r²SCAN+U predicts that InFe$_3$O$_6$ (space group #206) has a calculated least direct gap of 2.33 eV and a calculated band gap with spin-orbit coupling of 2.28 eV.

r2SCAN gives La$_2$BaO$_4$ (space group #62) a shear modulus of 42 GPa and a Young's modulus of 109 GPa.

r²SCAN+rVV10 predicts that HgSr$_2$SbO$_6$ (space group #12) (remark: the magnetic order is undecided) has a largest atomic moment of 0.20 μB and a magnetisation of 0.00 T.

r2SCAN gives Nb$_2$Ta$_4$Ba$_5$CsO$_{18}$ (space group #123) a shear modulus of 107 GPa and a Young's modulus of 270 GPa.

r²SCAN+rVV10, from the Fermi surface gives TaZnBa$_2$O$_6$ (space group #225) a mean plasma frequency of 2.35 eV.

HSE06 with independent particles predicts that AuPdLaO$_4$ (space group #15) (wavelength: 193) has an absorption coefficient at 193 nm on HSE06's bands of 76.81 per μm and an electronic permittivity by independent particles on HSE06's bands of 5.71.

HSE06 gives arsenic pentachloride (AsCl$_5$) (space group #59) a calculated least direct gap of 2.39 eV.

r2SCAN gives LiPd2Cu2 (space group R-3m) a net moment of 0.00 μB/atom.

r²SCAN, for the best-conducting or the mean polarisation predicts that HfZr (space group P-6m2) (remark: above a zero of ε1 at 0.56 eV that is too damped to count) has an energy of the lowest plasmon for the best-conducting or the mean polarisation of 9.31 eV.

HSE06 predicts that Tl$_3$BSe$_3$ (space group #176) has a calculated least direct gap of 2.49 eV, a density of 4.35 g/cm³ and an energy above competing phases of 16 meV/atom.

r2SCAN predicts that OsV$_3$N (space group #221) has a density of 10.02 g/cm³, an energy above competing phases of 173 meV/atom, a cohesive energy of 6.02 eV/atom and a states at Fermi level of 0.68 per eV per atom.

HSE06 gives chromium(II) fluoride (CrF$_2$) (space group #14) (remark: without scattering by spins) a lattice thermal conductivity along a at 300 K by the Boltzmann equation in HSE06 of 4.44 W/(m K), a lattice thermal conductivity along b at 300 K by the Boltzmann equation in HSE06 of 5.17 W/(m K), a lattice thermal conductivity along c at 300 K by the Boltzmann equation in HSE06 of 10.25 W/(m K), a mean lattice thermal conductivity with one isotope of each element at 300 K by the Boltzmann equation in HSE06 of 5.83 W/(m K) and a lattice thermal conductivity in its best direction at 300 K by the Boltzmann equation in HSE06 of 10.25 W/(m K).

r2SCAN predicts that NbTiBaRbO$_6$ (space group #160) has a density of 5.71 g/cm³, an energy above competing phases of 28 meV/atom and a cohesive energy of 6.14 eV/atom.

Boltzmann equation in r²SCAN predicts that Pb$_2$Ba$_3$Si$_3$O$_{11}$ (space group #174) (temperature: 300) has a mean width of the phonons, as a share of their frequency, in r2SCAN at 300 K of 9.2 %.

r2SCAN gives Y$_2$CaSe$_3$ (space group #164) an energy of formation of -2.12 eV/atom.

r²SCAN+rVV10 gives CdZnInOF5 (space group Cmm2) (remark: or more) a hole mass in the heaviest direction of 50 mₑ.

AMSET without the carriers' screening of phonons (r²SCAN's bands fitted to HSE06's, with spin-orbit coupling) predicts that kesterite-type ZnAg$_2$GeSe$_4$ (temperature: 600, bands: hse06, carriers: electrons, doping: 19) has a mobility of electrons at 600 K by AMSET of 219 cm²/(V s), a mobility of electrons at 600 K by AMSET along the second-best axis of 207 cm²/(V s), a share of polar phonons in the pure crystal's scattering of electrons at 600 K of 93 %, a rate at which polar phonons scatter electrons in the pure crystal at 600 K of 51.0 per ps, a mobility with 10¹⁹ electrons per cm³ at 600 K by AMSET of 152 cm²/(V s) and a conductivity with 10¹⁹ electrons per cm³ at 600 K by AMSET of 244 S/cm.

derived from HSE06, and from the Bethe-Salpeter equation (on r²SCAN's bands, from G0W0's gap), with any spin-orbit correction predicts that InScNd$_2$O$_6$ (space group #157) (gap: G0W0) has a photon energy of the first bright exciton, with its try's spin-orbit shift of 4.34 eV.

r2SCAN gives Nb$_4$HfC$_4$N (space group #139) a density of 8.95 g/cm³, an energy above competing phases of 12 meV/atom, a cohesive energy of 7.62 eV/atom and a states at Fermi level of 0.39 per eV per atom.

r²SCANh gives Ge4SiO4Te2S4 (space group I-4) an energy of formation of -1.10 eV/atom.

r²SCAN+U predicts that NiMoB$_2$O$_6$ (space group #148) has an energy of formation of -2.21 eV/atom.

r2SCAN gives CrSm$_6$O$_{12}$ (space group #148) an energy of formation of -3.27 eV/atom.

HSE06 gives SnGa$_2$GeO$_7$ (space group #2) a net moment of 0.00 μB/atom.

r2SCAN gives Zn$_2$SeS (space group #160) a shear modulus of 33 GPa and a Young's modulus of 85 GPa.

r²SCAN+rVV10 predicts that Zn(C$_2$H$_3$O$_2$)$_2$·2H$_2$O (space group #15) has a net moment of 0.00 μB/atom.

r²SCAN+rVV10 with the gap of HSE06, with independent particles gives Pb$_2$Ag$_2$Te$_2$Se (space group #166) a film's extinction coefficient k at 365 nm of 3.51 and a film's refractive index n at 365 nm of 2.95.

r2SCAN gives Ga$_2$Mg$_2$CaP$_4$ (space group #166) a net moment of 0.00 μB/atom.

r2SCAN predicts that Al$_5$GaAg$_3$ (space group #156) has a net moment of 0.00 μB/atom.

AMSET without the carriers' screening of phonons (r²SCAN's bands fitted to HSE06's, with spin-orbit coupling) gives monoclinic arsenic telluride (temperature: 300, bands: hse06, carriers: holes, doping: 19) a mobility of holes at 300 K by AMSET of 300 cm²/(V s), a mobility of holes at 300 K by AMSET along the second-best axis of 430 cm²/(V s), a share of polar phonons in the pure crystal's scattering of holes at 300 K of 93 %, a rate at which polar phonons scatter holes in the pure crystal at 300 K of 26.0 per ps, a mobility with 10¹⁹ holes per cm³ at 300 K by AMSET of 245 cm²/(V s) and a conductivity with 10¹⁹ holes per cm³ at 300 K by AMSET of 393 S/cm. In the lab, it shows a hole mobility of 80 cm²/(V s) (300 K).

r²SCAN, from the optical spectrum gives CuYAsO (space group #129) (wavelength: 1064, thickness: 10) a plasma energy of the free electrons of 3.59 eV.

r²SCAN+rVV10 gives AgK$_4$Te$_3$ (space group #140) a net moment of 0.00 μB/atom.

r2SCAN gives Fe$_4$Ba$_2$OS$_5$ (space group #25) a largest atomic moment of 3.08 μB, a magnetisation of 0.00 T and a lead of parallel spins over the best other order of -91 meV per magnetic atom.